Calculated properties

* gas-phase dissociation CuH(hfac)⁻ → CuH + hfac⁻, hfac: hexafluoroacetylacetonato: ωB97M-V//ωB97X-D3(BJ) (remark: not checked against measurements; the double hybrid and the other functionals disagree) fragmentation energy at 0 K 1.64 eV
* gas-phase dissociation Fe(CO)3(CNMe)⁺ → Fe(CO)3 + CNMe⁺, CNMe: methyl isocyanide: ωB97M-V//ωB97X-D3(BJ) (remark: not checked against measurements; a ground state's spin is unsure) fragmentation energy at 0 K 6.82 eV
* WClBr3⁺ → Cl⁺ + WBr3 in the gas phase: ωB97M-V//ωB97X-D3(BJ) (remark: not checked against measurements) fragmentation energy at 0 K 8.77 eV
* CH3CHF⁺ → F⁺ + CH3CH in the gas phase, parent molecule: 1-fluoroethyl radical: ωB97M-V//ωB97X-D3(BJ) (remark: not checked against measurements; a ground state's spin is unsure) fragmentation energy at 0 K 14.91 eV
* anion dissociation (FeCl2⁻ → FeCl + Cl⁻, gas phase): ωB97M-V//ωB97X-D3(BJ) (remark: not checked against measurements; a ground state's spin is unsure) fragmentation energy at 0 K 3.35 eV
* gas-phase dissociation SiMe3(NC4H8)⁺ → SiMe2(NC4H8) + CH3⁺, ligand: pyrrolidino: ωB97M-V//ωB97X-D3(BJ) (remark: not checked against measurements) fragmentation energy at 0 K 6.43 eV
* the gas-phase dissociation AlOBr⁻ → AlBr⁻ + O: ωB97M-V//ωB97X-D3(BJ) (remark: not checked against measurements) fragmentation energy at 0 K 5.75 eV
* ZrOBr2⁺ → Br⁺ + ZrOBr in the gas phase: ωB97M-V//ωB97X-D3(BJ) (remark: not checked against measurements) fragmentation energy at 0 K 6.01 eV
* unimolecular decomposition of the free Si(CF3)Cl2 cation to Cl + Si(CF3)Cl⁺: ωB97M-V//ωB97X-D3(BJ) (remark: not checked against measurements) fragmentation energy at 0 K 4.50 eV
* gas-phase dissociation Mo(cod)(CO)⁺ → Mo(cod) + CO⁺, cod: 1,5-cyclooctadiene: ωB97M-V//ωB97X-D3(BJ) (remark: not checked against measurements) fragmentation energy at 0 K 9.88 eV
* the gas-phase dissociation tBu-dad⁺ → (CH3)2CNCHCHNC(CH3)3⁺ (rearranged) + CH3, parent molecule: 1,4-di-tert-butyl-1,4-diazabutadiene: ωB97M-V//ωB97X-D3(BJ) (remark: not checked against measurements; the ion is at best metastable) fragmentation energy at 0 K -0.15 eV
* gas-phase dissociation SbH2(SiMe3)⁺ → SbH(SiMe3)⁺ (rearranged) + H: ωB97M-V//ωB97X-D3(BJ) (remark: not checked against measurements) fragmentation energy at 0 K 2.48 eV
* BH⁺ + PH3 dissociation channel of isolated BH(PH3)⁺: ωB97M-V//ωB97X-D3(BJ) (remark: not checked against measurements) fragmentation energy at 0 K 3.47 eV
* anion dissociation (NbO(OH)3⁻ → Nb(OH)3 + O⁻, gas phase): ωB97M-V//ωB97X-D3(BJ) (remark: not checked against measurements; a ground state's spin is unsure) fragmentation energy at 0 K 6.41 eV
* anion dissociation (ZrCl2I⁻ → ZrClI + Cl⁻, gas phase): ωB97M-V//ωB97X-D3(BJ) (remark: not checked against measurements; a ground state's spin is unsure) fragmentation energy at 0 K 3.25 eV
* MoCl(CO)⁺ → Cl⁺ + Mo(CO) in the gas phase: ωB97M-V//ωB97X-D3(BJ) (remark: not checked against measurements) fragmentation energy at 0 K 9.96 eV
* gas-phase dissociation MgH(tBu)⁻ → Mg(tBu) + H⁻: ωB97M-V//ωB97X-D3(BJ) (remark: not checked against measurements) fragmentation energy at 0 K 2.30 eV
* gas-phase dissociation Ru(MeCp)(dmpd)⁻ (rearranged) → Ru(dmpd) + MeCp⁻, dmpd: 2,4-dimethylpentadienyl: ωB97M-V//ωB97X-D3(BJ) (remark: not checked against measurements; the ion is at best metastable) fragmentation energy at 0 K 3.18 eV
* the gas-phase dissociation COF2⁺ → CF2⁺ + O: ωB97M-V//ωB97X-D3(BJ) (remark: not checked against measurements) fragmentation energy at 0 K 5.32 eV
* RhH(PF3)2⁺ + PF3 dissociation channel of isolated RhH(PF3)3⁺: ωB97M-V//ωB97X-D3(BJ) (remark: not checked against measurements) fragmentation energy at 0 K 1.26 eV
* gas-phase dissociation InH2Me⁺ → InHMe⁺ + H: ωB97M-V//ωB97X-D3(BJ) (remark: not checked against measurements) fragmentation energy at 0 K 0.55 eV
* gas-phase dissociation ZnEtBr⁺ → ZnBr + C2H5⁺: ωB97M-V//ωB97X-D3(BJ) (remark: not checked against measurements) fragmentation energy at 0 K 1.51 eV
* dissociation of Ni(C2H4)(CO)3⁺ into Ni(CO)3 and C2H4⁺ in the gas phase: ωB97M-V//ωB97X-D3(BJ) (remark: not checked against measurements; the double hybrid and the other functionals disagree) fragmentation energy at 0 K 3.69 eV
* unimolecular decomposition of the free BF(NH2)2 cation to F + B(NH2)2⁺: ωB97M-V//ωB97X-D3(BJ) (remark: not checked against measurements) fragmentation energy at 0 K 3.27 eV
* gas-phase dissociation Cu(acac)(N2)⁺ → Cu(N2) + acac⁺ (rearranged), acac: acetylacetonato: ωB97M-V//ωB97X-D3(BJ) (remark: not checked against measurements; a ligand is only loosely held, with no true bond) fragmentation energy at 0 K 4.59 eV
* the gas-phase dissociation TeO2F2⁻ → TeOF2 + O⁻: ωB97M-V//ωB97X-D3(BJ) (remark: not checked against measurements; unsure, as CCSD(T) disagrees) fragmentation energy at 0 K 3.63 eV
* gas-phase dissociation VO(OMe)2⁺ → VO(OMe) + OCH3⁺ (rearranged): ωB97M-V//ωB97X-D3(BJ) (remark: not checked against measurements; unsure, as CCSD(T) disagrees) fragmentation energy at 0 K 2.99 eV
* ZnH2⁺ → H⁺ + ZnH in the gas phase: ωB97M-V//ωB97X-D3(BJ) (remark: not checked against measurements) fragmentation energy at 0 K 6.21 eV
* gas-phase dissociation RuMeF⁺ → RuMe + F⁺: ωB97M-V//ωB97X-D3(BJ) (remark: not checked against measurements) fragmentation energy at 0 K 13.56 eV
* gas-phase dissociation HfF4(thf)⁺ (in loosely held pieces) → HfF4⁺ + THF, thf: tetrahydrofuran: ωB97M-V//ωB97X-D3(BJ) (remark: not checked against measurements) fragmentation energy at 0 K 5.07 eV
* gas-phase dissociation GaMe2(CH2tBu)⁺ → GaMe2 + CH2tBu⁺ (rearranged): ωB97M-V//ωB97X-D3(BJ) (remark: not checked against measurements) fragmentation energy at 0 K 1.47 eV
* gas-phase dissociation MoOCl(OEt)⁻ → MoO(OEt)⁻ + Cl: ωB97M-V//ωB97X-D3(BJ) (remark: not checked against measurements) fragmentation energy at 0 K 4.91 eV